Within DFT-PBEsol, the lead hafnium zirconium oxide Pb2HfZrO6 in P4mm (biaxially strained by +1% in the (100) plane) is found to have a strain energy per atom of 2.241 meV atom⁻¹ and a direction-averaged in-plane stress σ_ip (positive for tension) of 2.594 GPa.
Within DFT-PBEsol, intermetallic NaSn3 in Pm-3m (-2.4% [001] uniaxial strain) is found to have a calculated bandgap energy of 0.0 eV.
Within DFT-PBEsol, Al3PAs2 in Imm2 is found to have a mass density of 3.283 g/cc, a ⟨d_NN⟩ of 2.401 Å, a lattice parameter a of 3.968 Å, a lattice constant b of 11.90 Å, a cell parameter along the c axis of 5.608 Å and a mean bond length between the Al site and its 4 nearest neighbours of 2.430 Å.
Within DFT-HSE06, In6PAs4Sb in R3 is found to have a calculated bandgap energy of 0.3 eV.
Within GFN1-xTB (tight binding), 4H-GeC (biaxially strained by -1% in the (0001) plane) is found to have a volume of 12 Å^3/atom.
Within vdW-DF-C09, BaSrZrTiO6 in Pmm2 (+0.75% uniaxial strain along [001]) is found to have a conduction-band effective mass of 0.59 m0.
Within DFT (LDA), the lanthanum telluride LaTe in Fm-3m (lattice parameters set to LaSe values) is found to have a DOS near E_F (about ±0.2 eV) of 0.465 states/eV per atom, an average Fermi velocity of 9.593 10⁵ m/s, a C11 of 369.2 GPa, a C12 of 25.99 GPa and a C44 of 0.18 GPa.
Within rev-vdW-DF2, PbBrI in P3m1 is found to have a C33 of 18.08 GPa and a C44 of 7.11 GPa.
Within DFT-r2SCAN, ReO3-type AlF3 (biaxially strained by -3% in the (001) plane) is found to have a strain energy per atom of 27.83 meV atom⁻¹ and a direction-averaged in-plane stress σ_ip (positive for tension) of -12.98 GPa.
Within DFT (LDA), the tantalum sulfide TaS2 in P63/mmc (lattice parameters set to TaSe2 values) is found to have a DOS near E_F (about ±0.2 eV) of 0.802 states/eV per atom.
Within MACE-MPA-0 (machine-learned potential), a free-standing 2D crystal of Sn2TeSSe2 (in-plane ε_xx = ε_yy = +0.75%) is found to have a strain energy per atom of 1.006 meV atom⁻¹ and a mean in-plane stress (σ_xx + σ_yy)/2 (negative in compression) of 0.483 N/m.
Within DFT (LDA), HfTi2O6 in I4/mmm (on the lattice of HfZr2O6) is found to have a calculated minimum direct energy gap of 1.065 eV.
Within DFT-PBEsol, Si2GeO6 in C2 (biaxially strained by -1.6% in the (010) plane) is found to have a calculated minimum direct energy gap of 4.761 eV.
intermetallic PtAlPb in Imma was studied in DFT (LDA), where its volume equals 19 Å^3/atom.
TaW2N3 in P-6m2 was studied in PET-OMat-S (machine-learned potential), where its B_0 equals 342 GPa.
Within DFT-r2SCAN, K2Na2OI2 in I4/mmm is found to have a conduction-band effective mass of 0.34 m0.